Calculated properties

formula & system & functional & remark & result \\
\hline
(100)-oriented silicon with 8.5 × 10¹⁴ fluorine atoms/cm² added to its bare p(2×2) asymmetric-dimer surface & one impact of a neutral 25 eV Ar atom, normal incidence at 0 K, aimed 0.1 Å off the highest Si, the path missing an F 1.4 Å above the top by 0.78 Å and a top-level Si by 0.10 Å, when the force on the projectile is largest & r2SCAN molecular dynamics & one trajectory, not a mean & force on the bombarding species 24.3 eV/Å; distance between the projectile and the nearest F atom 1.63 angstrom; signed depth of the projectile from the uppermost host atom (positive downward) -2.48 angstrom; projectile kinetic energy 13.63 eV \\
W(CH3)6 adsorbed on Si-terminated tetragonal WSi2(112) precovered with 18.5 W per nm² & 1.24 nm² cell & rev-vdW-DF2 & this method missed its lab check on clean surfaces; an adsorbed state may be short-lived; it may split as it lands; the layer is metastable; it binds differently on the clean surface & E$_{ads}$ − E$_{ads}$(clean surface), positive if weaker -3.76 eV \\